DFT results

According to r2SCAN meta-GGA, amorphous Ti47N33O20 with one added Pd atom (relaxed from the largest voids, mean over sites) (remark: not checked against measurements; a learned potential made the glass) has a solution energy relative to bulk Pd of 1.22 eV. According to RPBE on r2SCAN geometries, a rhenium dopant on an aluminum site in Ru2Al3 [I4/mmm, tetragonal] (the lowest of the inequivalent sites) (remark: not checked against measurements) has a solution energy of Re relative to bulk Re and bulk Al of 1.73 eV. According to optB86b-vdW on r2SCAN geometries, Zn on N's site in Ti2AlN [P63/mmc] (remark: not checked against measurements) has a dissolution energy of Zn with bulk Zn and N2 as reference states of 7.55 eV. According to PBE0-D3(BJ) on r2SCAN+rVV10 geometries, one Ar atom in Zr2Al2O7 in non-crystalline form (at one cell's lowest site, centred 2.15 Å from the nearest atom of the undisturbed glass, closest contact Ar to O 2.60 Å) (remark: not checked against measurements; a learned potential made the glass) has an E(host + dissolved gas) − E(host) − E(free gas) of 1.26 eV. According to r2SCAN meta-GGA, a molybdenum dopant on an osmium site in OsAl [Pm-3m, cubic] (remark: not checked against measurements) has a solution energy of Mo relative to bulk Mo and bulk Os of 0.89 eV. At the PBEsol on r2SCAN geometries level, an iridium dopant on a nitrogen site in ZrN [Fm-3m, cubic] (remark: not checked against measurements) shows a dissolution energy of Ir with bulk Ir and N2 as reference states of 6.59 eV. According to PBEsol on r2SCAN geometries, sodium in an interstitial position in MoN [Pnma, orthorhombic] (remark: not checked against measurements; the perfect host can distort, which makes this less sure; it pushes an atom of Mo off its site) has a solution energy of Na relative to bulk Na of 8.38 eV. At the RPBE on r2SCAN geometries level, amorphous Ni55W45 with one added Zr atom (relaxed from the largest voids, mean over sites) (remark: not checked against measurements; a learned potential made the glass) shows a solution energy relative to bulk Zr of -0.22 eV. According to HSE06 on r2SCAN geometries, an extra Ga atom in amorphous SiO2 with one OH group per six Si (charge +3, Fermi level at mid-gap, mean over cells' lowest sites) (remark: not checked against measurements; the glass is a bond-switching model) has an E_sol vs. isolated Ga atom of 2.26 eV. At the r2SCAN+rVV10 on rescaled r2SCAN geometries level, fluorine in an interstitial position in RuO2 [P4_2/mnm, tetragonal] (most stable site, F taken from F2 gas) (remark: not checked against measurements; run without spin, though r2SCAN would give the crystal moments) shows a heat of solution without zero-point correction of 1.55 eV and a solution energy including r2SCAN zero-point energy of 1.59 eV. According to r2SCAN meta-GGA, a cadmium dopant on a hafnium site in HfN [Fm-3m, cubic] (rich limits set by the pure elements or spontaneous vacancies, ignoring other compounds) (remark: not checked against measurements) has a dissolution energy of Cd from bulk Cd (Hf-rich) of 3.87 eV and a dissolution energy of Cd from bulk Cd (N-rich) of 2.99 eV. According to PBEsol on r2SCAN geometries, a hafnium dopant on a tungsten site in W2C [P-31m, trigonal] (rich limits set by the pure elements or spontaneous vacancies, ignoring other compounds) (remark: not checked against measurements) has a dissolution energy of Hf from bulk Hf (W-rich) of -1.39 eV and a dissolution energy of Hf from bulk Hf (C-rich) of -1.49 eV. According to r2SCAN meta-GGA, Be on Al's site in RuAl [Pm-3m] (rich limits set by the pure elements or spontaneous vacancies, ignoring other compounds) (remark: not checked against measurements) has a dissolution energy of Be from bulk Be (Ru-rich) of 0.10 eV and a dissolution energy of Be from bulk Be (Al-rich) of 1.52 eV. According to RPBE on r2SCAN geometries, Zr on Mo's site in Mo2N [I41/amd] (remark: not checked against measurements; the host's order may not be its lowest; the perfect host can distort, which makes this less sure; may not be converged with the cell's size) has a solution energy of Zr relative to bulk Zr and bulk Mo of -1.92 eV. At the r2SCAN meta-GGA level, Fe on Ti's site in Ti5Si3 [P63/mcm] (the lowest of the inequivalent sites) (remark: not checked against measurements) shows a solution energy of Fe relative to bulk Fe and bulk Ti of 0.97 eV. At the HSE06 on r2SCAN geometries level, amorphous HfO2 with one added Mg atom (charge +2, Fermi level at mid-gap, mean over cells' lowest sites) (remark: not checked against measurements; a learned potential made the glass; the glass settled further in some cells) shows an E_sol vs. isolated Mg atom of -4.56 eV. At the r2SCAN on r2SCAN+rVV10 geometries level, one N2 molecule in GeO2 in non-crystalline form (at one cell's lowest site, centred 3.13 Å from the nearest atom of the undisturbed glass, closest contact N to O 3.08 Å) (remark: not checked against measurements; a learned potential made the glass) shows an E(host + dissolved gas) − E(host) − E(free gas) of -0.07 eV. At the r2SCAN meta-GGA level, an added nickel atom in amorphous silicon oxycarbide with 9% C and no H (charge +1, Fermi level at mid-gap, mean over cells' lowest sites) (remark: not checked against measurements; the glass is a bond-switching model) shows a solution energy relative to bulk Ni of 2.38 eV and an E_sol vs. isolated Ni atom of -2.21 eV. At the r2SCAN meta-GGA level, F bound to the Hf vacancy in HfC [Fm-3m, cubic] (F next to 5 Hf and 1 C, host C displaced off the lattice sites, including the vacancy's formation, F taken from HF with release of H2, removed Hf referred to the pure element) (remark: not checked against measurements) shows a heat of solution without zero-point correction of 6.52 eV and a ZPE-corrected solution energy of 6.45 eV. According to PBE0-D3(BJ) on r2SCAN+rVV10 geometries, one NH3 molecule in TiSi2O6 in non-crystalline form (at one cell's lowest site, centred 2.28 Å from the nearest atom of the undisturbed glass, closest contact N to Si 1.95 Å) (remark: not checked against measurements; a learned potential made the glass) has an E(host + dissolved gas) − E(host) − E(free gas) of -1.05 eV. At the optB86b-vdW on r2SCAN geometries level, a gallium dopant on a nitrogen site in Ta4N5 [I4/m, tetragonal] (the lowest of the inequivalent sites) (remark: not checked against measurements) shows a dissolution energy of Ga with bulk Ga and N2 as reference states of 4.79 eV. According to RPBE on r2SCAN geometries, Pt on N's site in TaN [P-62m] (remark: not checked against measurements; may not be converged with the cell's size) has a dissolution energy of Pt with bulk Pt and N2 as reference states of 6.83 eV. According to RPBE on r2SCAN geometries, a calcium dopant on a molybdenum site in MoSi2 [I4/mmm, tetragonal] (remark: not checked against measurements; may not be converged with the cell's size) has a solution energy of Ca relative to bulk Ca and bulk Mo of 4.46 eV. At the RPBE on r2SCAN geometries level, Sb on Ti's site in TiSi [Pnma] (rich limits set by the pure elements or spontaneous vacancies, ignoring other compounds) (remark: not checked against measurements) shows a dissolution energy of Sb from bulk Sb (Ti-rich) of 4.78 eV and a dissolution energy of Sb from bulk Sb (Si-rich) of 3.30 eV. According to r2SCAN meta-GGA, Zn on Mo's site in MoP [P-6m2] (rich limits set by the pure elements or spontaneous vacancies, ignoring other compounds) (remark: not checked against measurements) has a dissolution energy of Zn from bulk Zn (Mo-rich) of 2.84 eV and a dissolution energy of Zn from bulk Zn (P-rich) of 1.43 eV. At the RPBE on r2SCAN geometries level, a tungsten dopant on a palladium site in Pd2Si [P-62m, hexagonal] (the lowest of the inequivalent sites) (remark: not checked against measurements) shows a solution energy of W relative to bulk W and bulk Pd of 2.29 eV. At the PBEsol on r2SCAN geometries level, amorphous InGaZnO4 with one added Pt atom (charge +3, Fermi level at mid-gap, mean over cells' lowest sites) (remark: not checked against measurements; a learned potential made the glass) shows a solution energy relative to bulk Pt of 0.67 eV and an E_sol vs. isolated Pt atom of -5.75 eV. According to PBEsol on rescaled r2SCAN geometries, F bound to the Ir vacancy in IrSi [Pnma, orthorhombic] (F next to 1 Si and 1 Ir, including the vacancy's formation, F taken from F2 gas, removed Ir referred to the pure element) (remark: not checked against measurements) has a heat of solution without zero-point correction of 0.14 eV and a solution energy including r2SCAN zero-point energy of 0.18 eV. At the PBEsol on r2SCAN geometries level, a silicon dopant on a nitrogen site in Nb4N3 [I4/mmm, tetragonal] (the lowest of the inequivalent sites, rich limits set by the pure elements or spontaneous vacancies, ignoring other compounds) (remark: not checked against measurements) shows a dissolution energy of Si from bulk Si (Nb-rich) of 2.73 eV and a dissolution energy of Si from bulk Si (N-rich) of 5.44 eV. At the r2SCAN on r2SCAN+rVV10 geometries level, one Ar atom in amorphous Sc2O3 (at one cell's lowest site, centred 2.06 Å from the nearest atom of the undisturbed glass, closest contact Ar to O 2.53 Å) (remark: not checked against measurements; a learned potential made the glass; bonds of the glass change) shows an E(host + dissolved gas) − E(host) − E(free gas) of 2.63 eV. At the HSE06 on r2SCAN geometries level, an extra Li atom in amorphous TiSi2O6 (charge +1, Fermi level at mid-gap, mean over cells' lowest sites) (remark: not checked against measurements; a learned potential made the glass) shows an E_sol vs. isolated Li atom of -4.86 eV. According to r2SCAN+rVV10, one H2 molecule in amorphous LaAlO3 (at one cell's lowest site, centred 2.58 Å from the nearest atom of the undisturbed glass, closest contact H to O 2.27 Å) (remark: not checked against measurements; a learned potential made the glass) has an E(host + dissolved gas) − E(host) − E(free gas) of -0.06 eV and an E_sol(with ZPE) − E_sol(without ZPE) of 0.14 eV.